Calculated properties

KRbI₂O₆ in #6 / DFT (PBEsol) / enthalpy of formation: -1.06 eV atom⁻¹
HgGePAs in I212121 / DFT (PBEsol) / enthalpy of formation: 0.02 eV atom⁻¹
Hg₂CdMgS₄ in #6 / r2SCAN+D3(BJ)-ATM / enthalpy of formation: -0.77 eV atom⁻¹
CdAu₅ in #189 / DFT (PBEsol) / enthalpy of formation: -0.09 eV atom⁻¹
Zr₃TiSSe₇ in #156 / HSE06+D3(BJ) / enthalpy of formation: -1.51 eV atom⁻¹
AlLuIn₂Se₅S in #1 / r2SCAN meta-GGA / enthalpy of formation: -1.08 eV atom⁻¹
antiperovskite PtFe₃N / r2SCAN meta-GGA / enthalpy of formation: -0.22 eV atom⁻¹
P₂S₃ in #62 / HSE06+D3(BJ) / enthalpy of formation: -0.14 eV atom⁻¹; vs expt.: P2S3 (phase not stated): formation enthalpy = -19.2 kcal/mol (relative to white phosphorus)
Mg₂Li₂AsP in #115, superlattice, 2/2 stacking / DFT (PBEsol) / enthalpy of formation: -0.75 eV atom⁻¹
Sc₃CoN in #221 / SCAN (remark: doubtful) / enthalpy of formation: -0.94 eV atom⁻¹
Au₄Ti in #87 / AM05 / enthalpy of formation: -0.32 eV atom⁻¹
Au₂Cs₄PSb in #38 / r2SCAN+D3(BJ)-ATM (remark: doubtful: it includes the strain energy of another functional's geometry) / enthalpy of formation: -0.61 eV atom⁻¹
B4AsP3 in P-43m / DFT (PBEsol) / enthalpy of formation: -0.32 eV atom⁻¹
Ni₂Sc₂Si in #71 / r2SCAN+rVV10 (remark: doubtful: it includes the strain energy of another functional's geometry) / enthalpy of formation: -0.73 eV atom⁻¹
Y2VAu3 in R-3m / HSE06 hybrid DFT / enthalpy of formation: -0.56 eV atom⁻¹
In₃GaSb₃As in #25 / optB88-vdW / enthalpy of formation: -0.12 eV atom⁻¹
HfTi2MoN4 in P3m1 / mBEEF / enthalpy of formation: -1.30 eV atom⁻¹
CaSrOTe in #186 / vdW-DF2 / enthalpy of formation: -2.30 eV atom⁻¹
Nb₂LaBaO₆ in #123 / optPBE-vdW / enthalpy of formation: -3.08 eV atom⁻¹
ZnInGaSnN4 in Pm / r2SCAN meta-GGA / enthalpy of formation: -0.16 eV atom⁻¹
TiTaC in #59 / SCAN+rVV10 (remark: doubtful: it includes the strain energy of another functional's geometry) / enthalpy of formation: -0.64 eV atom⁻¹
Tl₂ZnSiP₄ in #121 / HSE06 hybrid DFT / enthalpy of formation: -0.08 eV atom⁻¹
La2InCd in P4/mmm / TM / enthalpy of formation: -0.43 eV atom⁻¹
Ge₄S₂SeTe in #99 / LAK / enthalpy of formation: -0.03 eV atom⁻¹
InHf₂N in #160 / optB88-vdW / enthalpy of formation: -1.19 eV atom⁻¹
GaAlPSb in I212121 / r2SCAN+SOC / enthalpy of formation: -0.36 eV atom⁻¹
In3GaSe2S2 in Cm / r2SCAN+D3(BJ) / enthalpy of formation: -0.67 eV atom⁻¹
Ga3Al3B2As8 in R3m / HSE06 hybrid DFT (remark: doubtful: it includes the strain energy of another functional's geometry) / enthalpy of formation: -0.28 eV atom⁻¹
La3Ag in P4/mmm / DFT (PBEsol) / enthalpy of formation: -0.12 eV atom⁻¹
AuGeBi in #156 / AM05 (remark: doubtful: it includes the strain energy of another functional's geometry) / enthalpy of formation: 0.05 eV atom⁻¹
NiWSi₂ in #8 / optB88-vdW (remark: doubtful: it includes the strain energy of another functional's geometry) / enthalpy of formation: -0.05 eV atom⁻¹
AlGaNP in #156 / PET-OMAD-S (machine-learned potential) / enthalpy of formation: -0.54 eV atom⁻¹